RPA@r2SCAN gives LiAlF4 (space group Cmmm) an enthalpy of formation of -3.6 eV per atom. r2SCAN+rVV10+SOC gives Al5PBi2Sb2 (space group R3m) (remark: doubtful: it includes the strain energy of another functional's geometry) an enthalpy of formation of -0.1 eV per atom. GAM gives MoTi5C4Si2 (space group P3m1) (remark: doubtful: it includes the strain energy of another functional's geometry) an enthalpy of formation of -0.4 eV per atom. BLYP gives Ag2SrGeCl6 (space group R3) (remark: doubtful: it includes the strain energy of another functional's geometry) an enthalpy of formation of -1.2 eV per atom. vdW-DF-cx gives MgAg2SnS4 (space group I-4) an enthalpy of formation of -0.7 eV per atom. PET-MAD-S 1.6 (machine-learned potential) predicts that BaAuSn (space group P63/mmc) has an enthalpy of formation of -0.8 eV per atom. MS2 predicts that MgZr2Si (space group P4/mmm) has an enthalpy of formation of -0.2 eV per atom. PET-OMat-S (machine-learned potential) gives ZrTaW2Si2 (space group Fmm2) an enthalpy of formation of -0.4 eV per atom. DFT (LDA) gives TiTaNb (space group I4mm) an enthalpy of formation of 0.0 eV per atom. DFT-PBEsol gives In2Al2AsBi3 (space group P3m1) an enthalpy of formation of 0.0 eV per atom. RPA@r2SCAN predicts that NaSrZnBi (space group F-43m) has an enthalpy of formation of -0.5 eV per atom. DFT-r2SCAN gives alpha-Ti3C2Si an enthalpy of formation of -1.0 eV per atom. DFT-HSE06 gives InAl3N3Sb (space group P3m1) (remark: doubtful: it includes the strain energy of another functional's geometry) an enthalpy of formation of -0.9 eV per atom. rev-vdW-DF2 gives PtPdTe3S (space group P3m1) an enthalpy of formation of -0.3 eV per atom. DFT-HSE06 predicts that AuSn2In (space group P4/mmm) (remark: doubtful: it includes the strain energy of another functional's geometry) has an enthalpy of formation of 0.1 eV per atom. DFT (LDA) gives Sr2CaS3 (space group P-3m1) an enthalpy of formation of -2.3 eV per atom. DFT-PBEsol gives La2Zn2AsSbO2 (space group P4mm) an enthalpy of formation of -1.8 eV per atom. DFT (LDA) gives SrPd2P2 (space group P4/mmm) an enthalpy of formation of -0.9 eV per atom. DFT-HSE06 predicts that calcium metaborate (CaB2O4) (space group Cccm) has an enthalpy of formation of -2.7 eV per atom. In the lab, CaB2O4 (orthorhombic, Pbcn) shows a formation enthalpy of -2031 kJ/mol, or -3.007 eV/atom. DFT-r2SCAN gives La2CuAl7 (space group P4mm) an enthalpy of formation of -0.5 eV per atom. DFT-r2SCAN predicts that Sb2Ga2S5Se (space group C2) has an enthalpy of formation of -0.5 eV per atom. DFT-PBEsol gives Zr6Ta3Ir2Rh (space group Cmmm) an enthalpy of formation of -0.4 eV per atom. DFT (LDA) gives LaZnGaAl2 (space group Imm2) (remark: doubtful: it includes the strain energy of another functional's geometry) an enthalpy of formation of -0.5 eV per atom. DFT-r2SCAN gives Zn3SbI3 (space group Pm) an enthalpy of formation of -0.6 eV per atom.